With r2SCAN+rVV10, we obtain for a free-standing (11-20) film of 8 cation layers cut from hexagonal (P-3m1) La2O3 (pristine surface, indexed using lattice parameters 3.9, 3.9 and 6.1 Å) (remark: not checked against measurements) a mean bond length of O bound to 3 cations (at the surface) of 2.36 Å, a mean Bader charge of O bound to 3 cations (at the surface) of -1.37 e, a mean bond length of O bound to 4 cations (at the surface) of 2.50 Å and a mean Bader charge of O bound to 4 cations (at the surface) of -1.40 e.
Calculations on initially unpassivated palladium (111) surface with hydrogen adsorbed to an areal density of 15.3 atoms/nm² (periodic surface cell, 0.79 nm² in area) with r2SCAN+rVV10 (remark: its electronic state is in doubt; r2SCAN+rVV10's magnetism here may be an artefact) yield a number of broken back bonds in the cell of 0.0.
Calculations on Si–Si oxidation by HO2⁻(aq) in silicon modeled as the Si(SiH3)(OH)2-SiH3 cluster (stepwise oxidative pathway, 1 M etchant, 3 added explicit waters) with r2SCAN-D4/SMD//B3LYP-D4 (remark: this method missed its lab check; the change with temperature is unreliable) yield a log10 of the Eyring rate per bond in s⁻¹ (80 °C, 1 mol/L of etchant) of 7.7.
With optB88-vdW//rev-vdW-DF2, we obtain for the reaction CH3CH* → CH3C* + H* on Mo(110) (remark: not checked against measurements) a reaction energy (each species adsorbed separately) of -0.77 eV.
Calculations on single Ni atom on suspended single-layer InSe with one V_Se in the top face with HSE06+rVV10 on r2SCAN+rVV10 geometries (remark: not checked against measurements) yield a barrier to pass through the sheet from its deepest site of 2.23 eV.
Calculations on an F atom (bonded to Mo; 3.9 Å above the adsorbate-free surface's top heavy atom) of intact adsorbed MoF6 on pristine TiN (100) facet (at a coverage of 0.86/nm²) with PBEsol ΔSCF on r2SCAN+rVV10 geometries (remark: not checked against measurements) yield a core-level F 1s binding-energy shift (relative to F bonded to Mo in gaseous MoF6, after adding the adsorbate-free surface's work function) of -7.22 eV.
Calculations on Mg-doped monoclinic HfO2 (P21/c) with Mg on 3.12% of cation sites and charge-compensating vacancies on 1.56% of O sites (polar-phase (111) in-plane lattice, ε_∥ = -3%, this phase in its lowest-energy epitaxial orientation, single quasirandom Hf31MgO63 supercell) with HSE06 on r2SCAN+rVV10 geometries (remark: not checked against measurements; the monoclinic phase is strongly distorted) yield an energy relative to the polar Pca21 film of -45.4 meV per formula unit.
With PBEsol ΔSCF on r2SCAN+rVV10 geometries, we obtain for a Hf atom (bonded to 4 Cl, and to 3 N of the surface) of intact adsorbed HfCl4 on AlN(0001), with NH2 on three in four of the top Al atoms and NH3 on the rest (coverage 1.00 per nm²) (remark: its lab check passed, but had no case like this; the slab has an unscreened polarization field; the slab's own field lowers the top's lines by roughly 0.55 eV against the substrate's; its calibration, in a metal, may not carry over; less sure for a transition metal in a compound) a core-level Hf 4f7/2 binding energy (from the vacuum level of the adsorbate-free surface, calibrated to one measured line) of 20.05 eV.
Calculations on gaseous IO2⁺ (singlet, cation of: iodine dioxide) with ωB97X-D3(BJ) yield a zero-point energy of 0.113 eV.
With one-shot HSE06 on r2SCAN+rVV10 orbitals and geometries, we obtain for a Pbcn ZrO2 (110) slab in vacuum (4 cation layers) (top and bottom surfaces each with 3 H2O added per 39 Å², Miller indices of the 5.0 × 5.6 × 5.2 Å cell) (remark: not checked against measurements; the Pbcn crystal isn't quite a minimum; it may have no barrier to the lower form; some molecules are loosely bound and turn easily; sensitive to the arrangement of H; only metastable) a change in ionisation energy from the bare film (from the bulk band edge, mean of both faces) of 0.72 eV.
With ωB97X-D3(BJ), we obtain for gaseous Mo(PhEt)⁻ (doublet, anion of: (ethylbenzene)molybdenum) a Hirshfeld charge on the Mo atom of -0.17 e, a Hirshfeld charge on the ethylbenzene ligand of -0.83 e, a Hirshfeld spin population on the Mo atom of 0.89 and a Hirshfeld spin population on the ethylbenzene ligand of 0.11.
With PBEsol (partly with r2SCAN force constants) + T-matrix and Boltzmann transport, we obtain for Zn at the C position (ZnC) in 4H-SiC (No. 186) (4H polytype, hexagonal carbon site, q = +1, 3 unpaired spins, without phonon-carrier scattering, orientation-averaged) (remark: the same calculation in r2SCAN missed its lab check on dopants that give free carriers; the defect's scattering is probably a little low; leaves out scattering by the defect's spin or reorientation; from a small supercell, whose images affect the defect strongly) a threshold defect concentration (lowering the lattice thermal conductivity at 300 K by 10%) of 1.4e+18 cm⁻³ and a threshold defect concentration (lowering the lattice thermal conductivity at 300 K by 50%) of 4.3e+19 cm⁻³.
Calculations on amorphous In-Ge-O (In:Ge = 5:1) with DD-PBE0 (remark: a learned potential made the glass; not checked against measurements; larger cells give narrower gaps) yield a computed gap with tail states of 3.01 eV.
Calculations on the surface step CH3CHC(O)CHCHCHC* + O* → CH2CHC(O)CHCHCHC* + OH* on the (111) face of rhodium with harmonic transition-state theory on r2SCAN+rVV10//rev-vdW-DF2 (remark: the same calculation in rev-vdW-DF2 missed its lab check on barriers; the barrier may be too low, as DFT didn't follow the whole path; the slab's lower magnetic state isn't used) yield a log10 of the forward rate constant in s⁻¹ (200 °C, per site at unit coverages) of 0.1, a log10 of the forward rate constant in s⁻¹ (300 °C, per site at unit coverages) of 2.3, a log10 of the forward rate constant in s⁻¹ (400 °C, per site at unit coverages) of 3.9 and a log10 of the backward rate constant in s⁻¹ (300 °C, per site at unit coverages) of 3.0.
Calculations on adsorbed Al(C2H5)2Br on Al-terminated Al3Ta(110) with detailed balance with unit sticking on rev-vdW-DF2 (remark: this method missed its lab check on binding energies; some starts fell apart, so it may be short-lived) yield a log10 of the desorption rate constant in s⁻¹ (200 °C) of 0.1, a log10 of the desorption rate constant in s⁻¹ (300 °C) of 3.2 and a log10 of the desorption rate constant in s⁻¹ (400 °C) of 5.4.
Calculations on an Al interstitial defect (Al_i) in cubic Sc2O3 with DD-RSH-CAM (remark: a lower state may be missing; a further charge may be stable; this method missed its lab check) yield a highest stable charge of 3 e and a lowest stable charge of -1 e.